Calculated properties

RPBE + transition-state theory with a kT/h prefactor gives an O vacancy near the interface of SiO2 on Si(110) (5.0 Å into the amorphous SiO2 from interface 1, total charge 0, reaction: Si-Si + a free H atom → Si• + H-Si, or a bridge of H) (remark: one path at one site in one model; not checked against measurements) a log10 k_f (k_f in s⁻¹, ZPE-corrected) at 125 °C of 3.4, a log10 k_f (k_f in s⁻¹, ZPE-corrected) at 400 °C of 7.5, a log10 of the backward rate constant in s⁻¹, including ZPE correction, at 125 °C of -11.7 and a log10 of the backward rate constant in s⁻¹, including ZPE correction, at 400 °C of -1.4.

r2SCAN+rVV10 + transition-state theory with a kT/h prefactor gives a regular C-C bond near the interface of SiO2 on the polar faces of 4H-SiC (model 4) (1.1 Å into the 4H-SiC from interface 1, the Si face, (0001), of 4H-SiC against SiO2, total charge 0, reaction: C-C + H2S → C-SH + H-C) (remark: one path at one site in one model; an end point may not be fully relaxed; more than one step, with one saddle converged; not checked against measurements) a log10 k_f (k_f in s⁻¹, ZPE-corrected) at 125 °C of -24.4 and a log10 k_f (k_f in s⁻¹, ZPE-corrected) at 400 °C of -8.9.